Computed values

| compound | case | theory | remark | dopant segregation energy ΔE_seg from the middle of the film (negative when favoured) [eV per N] |
|---|---|---|---|---|
| M-phase (P21/c) HfO₂ (-111) film with 6 layers of metal ions and vacuum on both sides | bare, doped with 2 N for O and 1 O vacancy per 44 Å² cell, dopants in the second cation layer | r2SCAN on r2SCAN+rVV10 geometries | the same calculation in r2SCAN+rVV10 missed its lab check; includes a move of the O vacancy to the surface | -0.427 |
| a free-standing (111) film of 6 cation layers cut from monoclinic (P21/c) ZrO2 | bare, doped with 2 N for O and 1 O vacancy per 49 Å² cell, dopants in the second cation layer | LDA on r2SCAN+rVV10 geometries | the same calculation in r2SCAN+rVV10 missed its lab check; includes a lasting rearrangement of the host; includes a move of the O vacancy to the surface | -0.359 |